Computed values

AlNbO4 in Pbcn, (010) surface, 16.9 Å film
functional: PBEsol
surface formation energy: 1.19 J/m²

CsCl-type RuSi in Pm-3m, No. 221, (110) slab, d_slab = 6.1 Å
functional: MACE-MPA-0 (machine-learned potential)
surface formation energy: 1.81 J/m²

Co2NiSi6 in Immm, (100) surface, 3.8 Å film
functional: PBE
surface formation energy: 1.51 J/m²

Al2InPAs2 in Imm2, No. 44, (100) slab, d_slab = 8.2 Å
functional: PET-OMat-S (machine-learned potential)
surface formation energy: 0.64 J/m²

Co2SrAs2 in I4/mmm, No. 139, (101) slab, d_slab = 11.3 Å
functional: PBE
surface formation energy: 0.90 J/m²

delafossite InAgO2, (11-20) slab, d_slab = 9.9 Å
functional: PBEsol
surface formation energy: 0.94 J/m²

zincblende GaSb, (110) slab, d_slab = 8.6 Å
functional: PBE
remark: doubtful: it includes the strain energy of another functional's geometry
surface formation energy: 0.42 J/m²

Pd2SrGe2 in I4/mmm, No. 139, (100) slab, d_slab = 6.6 Å
functional: r²SCAN
surface formation energy: 0.98 J/m²

GaB2As3 in Cmc21, No. 36, (110) slab, d_slab = 10.7 Å
functional: PBE+D4
remark: doubtful: it includes the strain energy of another functional's geometry
surface formation energy: 1.13 J/m²

B20 RhGe in P213, No. 198, (001) slab, d_slab = 12.1 Å
functional: PBEsol
surface formation energy: 1.37 J/m²

HgY in Pm-3m, No. 221, (110) slab, d_slab = 10.4 Å
functional: PET-MAD-S 1.6 (machine-learned potential)
surface formation energy: 1.07 J/m²

ordered Hf0.5Zr0.5O2 in P21, No. 4, (001) slab, d_slab = 5.3 Å
functional: PBEsol
remark: doubtful: it includes the strain energy of another functional's geometry
surface formation energy: 2.62 J/m²